Simulation summary

We ran hybrid DFT (HSE06) on a Ge vacancy near the Al2O3/Ge(001) interface (0.6 Å into the Ge from interface 1, the upper (001) face of Ge against Al2O3, at a site bonded to 2 Ge + 2 O) (remark: one site in one model; the defect moves or rebonds away from this site; its rebonding leaves an atom further out short of a bond) and found that its total spin moment in charge state -4 is 0.00 Bohr magnetons and its shortest O–Ge separation across the vacancy, charge state -4 is 1.76 Å.
We ran harmonic transition-state theory on r2SCAN+rVV10//rev-vdW-DF2 on the reaction SiH3N(CH3)2* → SiH2N(CH3)2* + H* on Si-terminated IrSi(011) (axes b < a < c) precovered with 3.8 PF3 per nm² (slab area 1.57 × 10⁻¹⁴ cm² per cell) (remark: the same calculation in rev-vdW-DF2 missed its lab check on clean surfaces' barriers; the layer rearranges into a higher form than its reference, and a lower one may exist; may be too fast, as any rise to the separated fragments isn't counted) and found that its base-10 logarithm of the forward reaction rate constant in s⁻¹ at 200 °C is 8.4, its base-10 logarithm of the forward reaction rate constant in s⁻¹ at 300 °C is 9.1 and its base-10 logarithm of the forward reaction rate constant in s⁻¹ at 400 °C is 9.6.
We ran DFT (r2SCAN) on an O atom (bonded to 1 In, 2 Ga and 1 Zn; 3.85 Å from the defect) at interstitial H (charge -1; as a hydroxyl; nearest metals Zn at 2.4 Å, Ga at 2.4 Å, Ga at 2.6 Å, Ga at 2.8 Å and Zn at 3.1 Å) in non-crystalline In–Ga–Zn oxide with [In]:[Ga]:[Zn] = 1:3:6 (remark: such values missed their lab check; a learned potential made the glass; metals trap two of the electrons, and in HSE06 such forms are almost never as stable as charge +1) and found that its ¹⁷O C_Q is -1.94 MHz and its quadrupolar asymmetry is 0.09.
We ran ωB97M-V/SMD//B3LYP-D4 with no outer waters on the aqueous equilibrium [Ce(H2O)8]³⁺ + CH3O3S⁻ ⇌ [Ce(CH3O3S)(H2O)8]²⁺ (ligand, in any protonation state: methanesulfonate) (remark: this method missed its lab check; the method's mean absolute error on like measurements is 9.3 log units) and found that its log₁₀ K_bind (25 °C) is 1.7 and its standard reaction Gibbs energy at 25 °C is -9.9 kJ mol⁻¹.
When Ge on Si's site next to P on Si's site in beta-Si3N4 [P63/m] (net spin 1 μB at charge -2 and 0 μB at charge -3) is calculated with DFT (r2SCAN) (remark: it has rearranged away from the named sites; one charge is never the lowest (negative U); the pair isn't bound at some charges; such energies were too low in their lab check), the vertical photoionization energy for electron emission from charge state -3 is 2.24 eV and the photon energy of vertical emission on hole capture at charge -3, if radiative is 2.75 eV.
We ran r2SCAN+rVV10 on the ligand transfer F* + SiCl3(CH3) → Cl* + SiFCl2(CH3), which hands Cl to a top Sn atom (originally bonded to 6 F) on SnF4(001) (1.65 nm² cell) (remark: this method missed its lab check on barriers) and found that its Ea from the adsorbed state is 0.89 eV, its relative energy of the transition state, with the separated reactants as zero is 0.47 eV, its reverse barrier height referenced to the adsorbed products is 1.74 eV and its overall barrier including desorption (largest rise from any state to a later one) is 0.89 eV.
We ran rev-vdW-DF2 on the parallel AbC BccB stacking of a GaSe-prototype InS layer on a ZrSe2 layer (stacking notation starts at the bottom, capitals mark anions, common in-plane lattice imposed on the layers) (remark: not checked against measurements) and found that its out-of-plane potential difference (top minus bottom, in vacuum) is -53.7 mV, its rigid-layer shear mode frequency is 11.5 cm⁻¹ and its rigid-layer breathing mode frequency is 29.0 cm⁻¹.
When a Ga atom (bonded to 4 O; 3.29 Å from the defect) at interstitial H (charge +1; as a hydroxyl; nearest metals Zn at 2.5 Å, Ga at 2.5 Å, Zn at 2.6 Å, Zn at 2.9 Å and Zn at 3.1 Å) in amorphous gallium zinc oxide with an atomic Ga:Zn ratio of 1:2 is calculated with DFT (r2SCAN) (remark: such values missed their lab check; a learned potential made the glass; the sign means little, as η is near 1), the C_Q (e²qQ/h) of ⁷¹Ga is 5.4 MHz and the quadrupolar asymmetry is 0.91.
When H(i) in NiSi2 [Fm-3m] (competing low-energy geometry, H–Ni coordination number 1, d(H–nearest ideal Ni site) = 1.57 Å) is calculated with r2SCAN+rVV10 on rescaled r2SCAN geometries (remark: not checked against measurements), the energy relative to the most stable r2SCAN site (H with 8 Si and 6 Ni neighbors) excluding zero-point energy is 0.24 eV.
When an N atom (bonded to 4 Si at 1.78 to 1.95 Å; 3.5 Å from the defect's centre; 3.5 Å into the amorphous Si3N4 from the interface at the metal face (0001) of Al0.25Ga0.75N) at an N vacancy (charge +3; 5.3 Å into the amorphous Si3N4 from the interface at the N face (000-1) of Al0.25Ga0.75N) in a stack of Si3N4/Al0.25Ga0.75N stack with interfaces on the polar Al0.25Ga0.75N faces is calculated with r2SCAN ΔSCF on HSE06 geometries (remark: atoms' shifts narrowly missed their lab check; one small model of the interface; includes a wider rearrangement of the stack; atoms move off their sites), the N 1s core-level shift relative to the same atom in the defect-free structure is 2.53 eV.
We ran r2SCAN on r2SCAN+rVV10 geometries on a slab model of the tetragonal ZrO2 (101) surface (P42/nmc, free-standing, 6 cation layers) (3.6 × 3.6 × 5.2 Å cell setting, bare surfaces, 1 Zr replaced by Ba in the 2nd cation layer and 1 O removed from the slab per 45 Å² cell) (remark: not checked against measurements) and found that its solution energy per Ba, taking up rock-salt BaO and giving off monoclinic ZrO2 is 0.190 eV per Ba and its change in vacuum-level offset upon doping (face nearer the dopants minus far face) is -0.56 eV.
We ran DFT (r2SCAN) on an H atom (of a hydroxyl; nearest O at 0.980 and 1.92 Å; its O has In at 2.23 Å (which has 5 O), In at 2.31 Å (5 O), In at 2.38 Å (5 O)) at interstitial H (charge +1; as a hydroxyl; nearest metals In at 2.6 Å, In at 2.7 Å, In at 2.8 Å, In at 2.9 Å and In at 2.9 Å) in non-crystalline In2O3 (remark: such values missed their lab check, which had only other elements; a learned potential made the glass) and found that its ²H quadrupole coupling constant C_Q is 0.246 MHz and its quadrupolar asymmetry is 0.07.
We ran r2SCAN+rVV10 on the etch reaction CaF2(s) + 2 C2H6(g) → Ca(C2H5)2(g) + 2 HF(g) of solid CaF2 [Fm-3m] and found that its overall reaction energy per atom removed is 10.42 eV.
When an O atom (neighbours Zn at 1.97 Å (which has 4 O), Zn at 2.11 Å (4 O), In at 2.18 Å (5 O), In at 2.26 Å (6 O); 2.54 Å from the defect) at interstitial H (charge -1; as H on metal; nearest metals Zn at 1.6 Å, In at 1.9 Å, Zn at 2.4 Å, Zn at 3.1 Å and Zn at 3.4 Å) in amorphous indium zinc oxide with an atomic In:Zn ratio of 1:3 is calculated with HSE06 ΔSCF on r2SCAN geometries (remark: not checked against measurements; a learned potential made the glass; usually not the lowest form at this charge; without the cell's charged background, about 0.2 eV higher per unit of positive charge), the O 1s binding energy relative to the average for oxygen in the defect-free film is -0.82 eV.
When the Sc(Si)–Sc(Si) center in 4H-SiC (both defects at cubic (k) sites of the Si sublattice, net magnetic moment 1 μB when the charge is -1 and 0 μB when it is -2) is calculated with DD-r2SCAN + one-dimensional multiphonon theory with HSE06 coupling (remark: the pair isn't bound at some charges; from an extrapolated curve; other routes probably dominate; such values missed their lab check badly, and real capture can be far faster), the direct multiphonon hole capture cross-section at 300 K, charge state -2 is 1.2e-16 cm².
When a vacancy of Al next to interstitial H in theta-Al2O3 [C2/m] (charge -1, spin 1/2, on the Al site with 4 O at a mean 1.77 Å, about Cs symmetry, nucleus: Al with 4 O at 1.73 to 1.79 Å, 3.19 Å from the atom with the most spin) is calculated with hybrid DFT (HSE06), the spin-up minus spin-down electron count in the atom's Voronoi cell is -0.001 electrons.
We ran rev-vdW-DF2 on the reaction Ni(CH2CHCH2)(Cp)* → Ni(CH2CHCH)(Cp)* + H* on Al/Ni-terminated NiAl(110) precovered with 3.0 (Cp) per nm² (1.64 nm² cell) (remark: this method missed its lab check on clean surfaces' barriers; the barrier may be too high, as the path starts above the reactants' lowest state; the clean surface was searched harder than the layer; the clean surface's cell may differ in width) and found that its ΔEa,app (covered − clean), with gas-phase reference states is 0.78 eV.
When Al adatom on Rh(100) is calculated with RPBE//rev-vdW-DF2 (remark: the same calculation in rev-vdW-DF2 missed its lab check), the ΔE_form vs. Al(s) is -1.43 eV.
When interstitial H (charge +1; 4.9 Å into the amorphous Hf0.5Zr0.5O2 from the SiO2/Hf0.5Zr0.5O2 interface nearest the channel's upper face; nearest its centre are H at 0.0 Å, O at 1.0 Å and O at 1.8 Å) in a stack of Hf0.5Zr0.5O2/SiO2 on Si(001) is calculated with PBEsol on HSE06 geometries (remark: atoms' shifts narrowly missed their lab check; one small model of the interface), the change in initial-state O 1s binding energy caused by the defect at one atom 3.5 Å from its centre is 0.08 eV and the change in initial-state Zr 3d binding energy caused by the defect at one atom 3.6 Å from its centre is 0.04 eV.
When an added B atom in a-Mo2C (starting positions at the largest voids, after relaxation, mean over sites) is calculated with RPBE on r2SCAN geometries (remark: not checked against measurements; a learned potential made the glass), the solution energy with respect to elemental bulk B is -0.11 eV.
When the reaction Al(CH3CH(CH2)CH3)3(g) + 1/3 [CuCl]3(g) → Cu(s) + Al(CH3CH(CH2)CH3)2Cl(g) + CH3C(CH2)CH3(g) + 1/2 H2(g) is calculated with ωB97M-V with measured sublimation enthalpies (remark: this method missed its lab check), the reaction enthalpy at 298 K is -0.59 eV.
When GaAlAs2:S (P-4m2, [S] = 6.8×10²⁰ cm⁻³, 3.12% of As sites) (ordered alloy supercell, periodic charge-neutral doping, pristine r2SCAN lattice constants, SOC not included) is calculated with TASK on r2SCAN geometries (remark: not checked against measurements), the no. of mobile electrons per dopant atom is 1.
When the reaction Si(OH)3-OTi(OH)3 + HF (aqueous Si–O cleavage, Ti silicate cluster model) (3 extra explicit H2O, [etchant] = 1 M, associative pathway) is calculated with ωB97M-V/SMD//B3LYP-D4 (remark: this method missed its lab check; the metal has fewer neighbors than in many solids, so may react far more easily than its film; the metal may hold too few waters; forms with a further bridge, which can be much lower, were left out), the gas-phase electronic contribution to the activation free energy at 25 °C is -0.3 kJ mol⁻¹, the contribution of implicit solvation to the free energy of activation at 25 °C is 34.5 kJ mol⁻¹, the zero-point energy contribution to the Gibbs free energy of activation at 25 °C is -0.3 kJ mol⁻¹, the ΔH‡_thermal (25 °C, excl. ZPE) is -3.2 kJ mol⁻¹ and the activation entropy term −TΔS‡ at 25 °C is 7.2 kJ mol⁻¹.
When the Ti(Hf)–Sc(Hf) center in ZrHfO4 [Pc] (polar orthorhombic phase, Hf and Zr in alternate (001) planes, charge 0, spin 1/2, about C1 symmetry, nucleus: Zr with 7 O at 2.02 to 2.29 Å, 2.28 Å from the atom with the most spin) is calculated with PBEsol on HSE06 geometries (remark: hardly checked against measurements for such a metal; a lower, rearranged state exists; the isotropic part is numerically unsure by about 3 MHz; the isotropic part lacks core polarization), the a_iso(⁹¹Zr) is 5.36 MHz.